Simulation summary

The (110) facet of tetragonal MnIr$_2$Al$_3$ (P4/mmm) (d$_{slab}$ = 8.3 Å) was studied in DFT (PBEsol), where its net magnetic moment equals 0.41 μB/atom. The (110) facet of orthorhombic FeIrCo$_4$ (Pmmm) (d$_{slab}$ = 4.1 Å) was studied in HSEsol (remark: not the ground state), where its net magnetic moment equals 1.91 μB/atom. A (001)-oriented slab of NiAu (t ≈ 14 Å, outermost Au atoms replaced with Ag) was studied in optB86b-vdW, where its net magnetic moment equals 0.21 μB/atom. The (100) surface of RhNi (I41/amd) (3.6 Å film) was studied in DFT (PBEsol), where its net magnetic moment equals 0.58 μB/atom. Co2NiPd (Pmm2) was studied in DFT (PBEsol), where its net magnetic moment equals 1.11 μB/atom. The (110) surface of GdCrO4 (I41/amd) (10.1 Å film) was studied in r2SCAN meta-GGA, where its net magnetic moment equals 1.33 μB/atom. Within DFT-LDA, orthorhombic PuZnPd (Imma) is found to have a net magnetic moment of 1.85 μB/atom. Within DFT (PBEsol), a (110)-oriented slab of TiRh$_2$Al$_3$ (ca. 8 Å thick, in the ordered crystal's own setting, outermost Al sites occupied by Ru) (remark: doubtful) is found to have a net magnetic moment of 0.12 μB/atom. Within r2SCAN meta-GGA, monoclinic Fe$_2$Pt$_2$PdNi$_2$ (C2/m) is found to have a net magnetic moment of 1.25 μB/atom. Within r2SCAN meta-GGA, the (100) facet of tetragonal MoCo$_3$Ni$_4$ (I4/mmm) (d$_{slab}$ = 8.7 Å) is found to have a net magnetic moment of 0.96 μB/atom. Within DFT (PBEsol), the (100) facet of tetragonal PdFeOTe (P4/nmm) (d$_{slab}$ = 5.8 Å) is found to have a net magnetic moment of 0.80 μB/atom. Within DFT (PBEsol), FeGa2Se4 (I-42m) is found to have a net magnetic moment of 0.57 μB/atom. Within HISS, a two-dimensional (2D) nanosheet of monoclinic HfTi$_2$VSe$_8$ (P2/m) (2L) is found to have a net magnetic moment of 0.14 μB/atom. Within DFT-LDA, the (110) surface of CsUAuSe3 (Cmcm) (4.0 Å film) is found to have a net magnetic moment of 0.33 μB/atom. A two-dimensional (2D) nanosheet of monoclinic vanadium(III) chloride (VCl$_3$) (C2/m) (2L) was studied in DFT-LDA, where its net magnetic moment equals 0.50 μB/atom. Within r2SCAN meta-GGA, a (100)-oriented slab of WCo$_3$ (~8 Å thick ({0001} of the parent hexagonal lattice), outermost Co replaced by Ir) is found to have a net magnetic moment of 0.43 μB/atom.